HSE06 gives YAuAgIn intermetallic [F-43m] (remark: doubtful: it includes the strain energy of another functional's geometry) an enthalpy of formation of -0.6 eV/atom.
HSE06 gives barium yttrium oxide (Ba3Y4O9) [R3] an enthalpy of formation of -3.4 eV/atom.
PET-OMat-S (machine-learned potential) predicts that cadmium mercury zinc sulfide (CdHg2Zn2S5) [R3m] has an enthalpy of formation of -0.5 eV/atom.
HSE06 gives zirconium antimonide (Zr3Sb4) [I4/mmm] an enthalpy of formation of -0.7 eV/atom.
LDA predicts that CaCdPb intermetallic [P-62m] (remark: doubtful: it includes the strain energy of another functional's geometry) has an enthalpy of formation of -0.5 eV/atom.
HSE06 gives Nb2Pt2Ag5Pd3 intermetallic [Cm] an enthalpy of formation of -0.2 eV/atom.
PBEsol gives Tl3SeF [P2_1/m] an enthalpy of formation of -0.8 eV/atom.
r²SCAN gives SrCoTeO5 [C2/c] an enthalpy of formation of -1.8 eV/atom.
PBEsol gives BaPdZn2 intermetallic [Cmcm] an enthalpy of formation of -0.4 eV/atom.
PET-OMAD-S (machine-learned potential) predicts that Ag3Cu7 intermetallic [R-3m] has an enthalpy of formation of 0.1 eV/atom.
PET-OMAD-S (machine-learned potential) gives Mg2ScPd2 intermetallic [P-3m1] an enthalpy of formation of -0.6 eV/atom.
r²SCAN+SOC gives yttrium palladium germanide (Y2PdGe) [P2_1/m] (remark: doubtful: it includes the strain energy of another functional's geometry) an enthalpy of formation of -1.0 eV/atom.
PBEsol predicts that cobalt zirconium titanium germanide (Co2Zr2TiGe4) [Cm] has an enthalpy of formation of -0.7 eV/atom.
MS1 predicts that tantalum titanium vanadium silicide (Ta3TiV4Si4) [I4mm] (remark: doubtful: it includes the strain energy of another functional's geometry) has an enthalpy of formation of -0.6 eV/atom.
LDA gives lanthanum nickel silicide (La3NiSi3) [Imm2] (remark: doubtful: it includes the strain energy of another functional's geometry) an enthalpy of formation of -0.7 eV/atom.
MACE-MPA-0 (machine-learned potential) predicts that Sr2AgPdNi2Au6 [C2] has an enthalpy of formation of -0.4 eV/atom.